Simulation summary

DD-RSH-CAM gives the point defect Al_Si in alpha-quartz SiO2 (remark: further charges may be stable) a (2+/0) defect level above the top of the valence band of 1.61 eV, a (2+/0) defect level below the bottom of the conduction band of 9.33 eV, a (0/-) defect level above the top of the valence band of 3.59 eV and a (0/-) defect level below the bottom of the conduction band of 7.36 eV.